Calculated properties

r2SCAN run on B_C defect near the polar-face SiO2/4H-SiC interface, 6.4 Å into the 4H-SiC from interface 1, the Si face, (0001), of 4H-SiC against SiO2 (remark: one site in one model; one charge is only metastable; the same calculation in HSE06 missed its lab check) finished: transition level above valence band of 4H-SiC (+1/0) = -0.13 eV